DFT results

Calculations on V5Mo4 [I4/mmm] with r2SCAN meta-GGA yield an unscreened free-electron (Drude) plasma energy of 6.67 eV, a minimum Drude plasma frequency over polarization directions of 6.36 eV, an energy of the lowest plasmon mode of 11.29 eV, a −ε1/ε2 at 633 nm of 0.02, a solar absorptivity of the opaque material of 33 % and a daylight transmission at 10 nm thickness of 14 %.

Calculations on ZrCoNi2 [P4/mmm] with r2SCAN meta-GGA yield an unscreened free-electron (Drude) plasma energy of 3.64 eV, a minimum Drude plasma frequency over polarization directions of 3.50 eV, an energy of the lowest plasmon mode of 15.14 eV, a solar absorptivity of the opaque material of 41 %, a daylight transmission at 10 nm thickness of 8 % and a width of the hyperbolic frequency range of 0.00 eV.

Calculations on NiPdIn2 [Fm-3m] with r2SCAN meta-GGA yield an unscreened free-electron (Drude) plasma energy of 7.36 eV, an energy of the lowest plasmon mode of 11.86 eV, a solar absorptivity of the opaque material of 37 %, a daylight transmission at 10 nm thickness of 27 % and an interband ε2 averaged over 800–2500 nm of 2.1.

With r2SCAN meta-GGA, we obtain for CaPd2Sn [Pmmn] an unscreened free-electron (Drude) plasma energy of 4.95 eV, a minimum Drude plasma frequency over polarization directions of 3.11 eV, an energy of the lowest plasmon mode of 11.39 eV, a −ε1/ε2 at 633 nm of 0.64, a solar absorptivity of the opaque material of 40 % and a daylight transmission at 10 nm thickness of 43 %.

With r2SCAN+U, we obtain for Sr4MnFe3O12 [Im-3m] an unscreened free-electron (Drude) plasma energy of 2.76 eV, a solar absorptivity of the opaque material of 66 %, a daylight transmission at 10 nm thickness of 65 % and an interband ε2 averaged over 800–2500 nm of 7.5.

Calculations on WFeRu2 [P4/mmm] with r2SCAN meta-GGA yield an unscreened free-electron (Drude) plasma energy of 4.92 eV, a minimum Drude plasma frequency over polarization directions of 4.53 eV, an energy of the lowest plasmon mode of 10.09 eV, a solar absorptivity of the opaque material of 33 %, a daylight transmission at 10 nm thickness of 9 % and a width of the hyperbolic frequency range of 0.00 eV.

Calculations on In4Se [I4/m] with r2SCAN+rVV10 yield an unscreened free-electron (Drude) plasma energy of 6.30 eV, a minimum Drude plasma frequency over polarization directions of 5.88 eV, an energy of the lowest plasmon mode of 12.17 eV, a −ε1/ε2 at 633 nm of 0.37, a solar absorptivity of the opaque material of 28 % and a daylight transmission at 10 nm thickness of 13 %.

Calculations on V2B3 [Cmcm] with r2SCAN meta-GGA yield an unscreened free-electron (Drude) plasma energy of 4.62 eV, a minimum Drude plasma frequency over polarization directions of 4.10 eV, a solar absorptivity of the opaque material of 41 %, a daylight transmission at 10 nm thickness of 22 %, a width of the hyperbolic frequency range of 0.00 eV and an interband ε2 averaged over 800–2500 nm of 35.

Calculations on NdPd2Ge [Pnma] with r2SCAN meta-GGA yield an unscreened free-electron (Drude) plasma energy of 2.30 eV, a minimum Drude plasma frequency over polarization directions of 1.73 eV, an energy of the lowest plasmon mode of 12.45 eV, a −ε1/ε2 at 633 nm of 0.01, a solar absorptivity of the opaque material of 46 % and a daylight transmission at 10 nm thickness of 24 %.

With r2SCAN meta-GGA, we obtain for LaScSn6 [P4/mmm] an unscreened free-electron (Drude) plasma energy of 6.32 eV, a minimum Drude plasma frequency over polarization directions of 6.19 eV, an energy of the lowest plasmon mode of 13.62 eV, a −ε1/ε2 at 633 nm of 0.72, a solar absorptivity of the opaque material of 25 % and a daylight transmission at 10 nm thickness of 17 %.

Calculations on AgZn3Al2 [Pmc2_1] with r2SCAN meta-GGA yield an unscreened free-electron (Drude) plasma energy of 7.23 eV, a minimum Drude plasma frequency over polarization directions of 4.95 eV, an energy of the lowest plasmon mode of 13.00 eV, a −ε1/ε2 at 633 nm of 0.99, a solar absorptivity of the opaque material of 17 % and a daylight transmission at 10 nm thickness of 9 %.

With r2SCAN meta-GGA, we obtain for VW2Mo3 [Cmmm] an unscreened free-electron (Drude) plasma energy of 7.04 eV, a minimum Drude plasma frequency over polarization directions of 6.87 eV, an energy of the lowest plasmon mode of 10.91 eV, a −ε1/ε2 at 633 nm of 0.04, a solar absorptivity of the opaque material of 36 % and a daylight transmission at 10 nm thickness of 17 %.

Calculations on Co2HfGe [Fm-3m] with r2SCAN meta-GGA yield an unscreened free-electron (Drude) plasma energy of 3.19 eV, an energy of the lowest plasmon mode of 19.36 eV, a solar absorptivity of the opaque material of 55 %, a daylight transmission at 10 nm thickness of 16 % and an interband ε2 averaged over 800–2500 nm of 7.3.

Calculations on Zr3NiIr2Zn2Ga [Amm2] with r2SCAN meta-GGA yield an unscreened free-electron (Drude) plasma energy of 3.38 eV, a minimum Drude plasma frequency over polarization directions of 2.55 eV, an energy of the lowest plasmon mode of 15.45 eV, a solar absorptivity of the opaque material of 42 %, a daylight transmission at 10 nm thickness of 19 % and a width of the hyperbolic frequency range of 0.00 eV.

With r2SCAN meta-GGA, we obtain for LaAgAu2 [Pmmn] an unscreened free-electron (Drude) plasma energy of 4.17 eV, a minimum Drude plasma frequency over polarization directions of 3.13 eV, an energy of the lowest plasmon mode of 10.81 eV, a −ε1/ε2 at 633 nm of 0.35, a solar absorptivity of the opaque material of 40 % and a daylight transmission at 10 nm thickness of 32 %.

With r2SCAN meta-GGA, we obtain for BaIn2Ge [Cmcm] an unscreened free-electron (Drude) plasma energy of 3.08 eV, a minimum Drude plasma frequency over polarization directions of 1.48 eV, an energy of the lowest plasmon mode of 10.79 eV, a solar absorptivity of the opaque material of 44 %, a daylight transmission at 10 nm thickness of 20 % and a width of the hyperbolic frequency range of 0.00 eV.

Calculations on BaMg6Sn4 [P-6m2] with r2SCAN meta-GGA yield an unscreened free-electron (Drude) plasma energy of 3.12 eV, a minimum Drude plasma frequency over polarization directions of 1.76 eV, an energy of the lowest plasmon mode of 11.76 eV, a solar absorptivity of the opaque material of 44 %, a daylight transmission at 10 nm thickness of 13 % and a width of the hyperbolic frequency range of 0.00 eV.

With r2SCAN meta-GGA, we obtain for ScCu4Ga2 [R-3m] an unscreened free-electron (Drude) plasma energy of 5.59 eV, a minimum Drude plasma frequency over polarization directions of 4.98 eV, an energy of the lowest plasmon mode of 14.28 eV, a −ε1/ε2 at 633 nm of 1.4, a solar absorptivity of the opaque material of 29 % and a daylight transmission at 10 nm thickness of 41 %.

With r2SCAN meta-GGA, we obtain for Mg3Ag4 [I4/mmm] an unscreened free-electron (Drude) plasma energy of 8.05 eV, an energy of the lowest plasmon mode of 7.75 eV, a −ε1/ε2 at 633 nm of 1.1, a solar absorptivity of the opaque material of 16 %, a daylight transmission at 10 nm thickness of 28 % and a width of the hyperbolic frequency range of 0.00 eV.

Calculations on YRh4P2 [P4_2/mnm] with r2SCAN meta-GGA yield an unscreened free-electron (Drude) plasma energy of 4.11 eV, a minimum Drude plasma frequency over polarization directions of 3.28 eV, an energy of the lowest plasmon mode of 19.20 eV, a −ε1/ε2 at 633 nm of 0.20, a solar absorptivity of the opaque material of 38 % and a daylight transmission at 10 nm thickness of 21 %.

Calculations on PdIrTe6 [R-3] with r2SCAN+rVV10 yield an unscreened free-electron (Drude) plasma energy of 3.77 eV, a minimum Drude plasma frequency over polarization directions of 3.25 eV, an energy of the lowest plasmon mode of 17.93 eV, a −ε1/ε2 at 633 nm of 0.29, a solar absorptivity of the opaque material of 36 % and a daylight transmission at 10 nm thickness of 18 %.

Calculations on LiIr3 [Imm2] with r2SCAN meta-GGA yield an unscreened free-electron (Drude) plasma energy of 6.23 eV, a minimum Drude plasma frequency over polarization directions of 4.78 eV, a −ε1/ε2 at 633 nm of 0.14, a solar absorptivity of the opaque material of 31 %, a daylight transmission at 10 nm thickness of 11 % and a width of the hyperbolic frequency range of 0.00 eV.

Calculations on D03 Cu3Sn with r2SCAN meta-GGA yield an unscreened free-electron (Drude) plasma energy of 7.85 eV, an energy of the lowest plasmon mode of 13.57 eV, a solar absorptivity of the opaque material of 31 %, a daylight transmission at 10 nm thickness of 17 % and an interband ε2 averaged over 800–2500 nm of 4.0.

Calculations on CaMg8Ni4 [I4/mmm] with r2SCAN meta-GGA yield an unscreened free-electron (Drude) plasma energy of 4.59 eV, a minimum Drude plasma frequency over polarization directions of 3.74 eV, an energy of the lowest plasmon mode of 11.91 eV, a −ε1/ε2 at 633 nm of 0.20, a solar absorptivity of the opaque material of 32 % and a daylight transmission at 10 nm thickness of 21 %.